DFT results

Ba4CoFeN4 [P2_1/m] was studied in DFT-HSE06, where its theoretical VBM–CBM gap equals 0.28 eV.
CsCuF4 [I4/mcm] was studied in PBE0, where its theoretical VBM–CBM gap equals 5.06 eV.
Within DFT-r2SCAN, W3Mn2C [P4_132] is found to have a theoretical VBM–CBM gap of 0.00 eV.
SrCaAu2As2 [P-62m] was studied in r2SCAN+rVV10, where its theoretical VBM–CBM gap equals 0.00 eV.
FeRuPd2 [I4/mmm] was studied in DFT-r2SCAN, where its theoretical VBM–CBM gap equals 0.00 eV.
Within DFT-r2SCAN, Cu2HfO5 [Imm2] is found to have a theoretical VBM–CBM gap of 0.35 eV.
Within DFT-r2SCAN, ScGaHfO5 [C2/m] is found to have a theoretical VBM–CBM gap of 4.60 eV.
Within HSEsol, Fr2NaBiBr6 [Fm-3m] is found to have a theoretical VBM–CBM gap of 3.81 eV.
Ga3MoO6 [Ia-3] was studied in DFT-HSE06, where its theoretical VBM–CBM gap equals 2.22 eV.
Ba5P2F4 [P3m1] was studied in DFT-HSE06, where its theoretical VBM–CBM gap equals 1.69 eV.
Within DFT-HSE06, LiCu5Al6Te12 [C2] is found to have a theoretical VBM–CBM gap of 2.33 eV.
ThVB4 [Cmmm] was studied in DFT-r2SCAN, where its theoretical VBM–CBM gap equals 0.00 eV.